formula & case & theory & remark & defect-induced Ti 2p core-level binding-energy shift without final-state effects, for an individual atom 2.1 Å from the defect centre [eV] & change in Ti 2p binding energy on introducing the defect (initial-state model, 2-atom average for the lower-valued of 2 kinds of site 2.3 Å from the defect centre) [eV] & defect-induced Ti 2p XPS binding energy shift in the initial-state approximation, averaged over the 2 atoms forming the higher-valued of 2 sets located 2.3 Å from the center of the defect [eV] & defect-induced O 1s core-level binding-energy shift without final-state effects, for an individual atom 2.6 Å from the defect centre [eV] & defect-induced O 1s core-level binding-energy shift without final-state effects, for an individual atom 2.7 Å from the defect centre [eV] & defect-induced O 1s core-level binding-energy shift without final-state effects, for an individual atom 2.8 Å from the defect centre [eV] \\
\hline
metal-insulator-metal stack (amorphous Ta$_{2}$O$_{5}$, TiN(001) electrodes, O excess of 5.2 atoms/nm²) & N vacancy (in the electrode's outer plane; nearest its centre are Ti at 2.1 Å, Ti at 2.3 Å and Ti at 2.3 Å) in a stack & PBEsol on r2SCAN geometries & atoms' shifts narrowly missed their lab check; one small model of the interface & -0.17 & -0.29 & -0.25 & -0.05 & -0.07 & -0.10 \\